Simulation summary

When AlMnH6 in R-3 is calculated with PBEsol+SOC, the magnetic moment per atom is 0.26 μB/atom.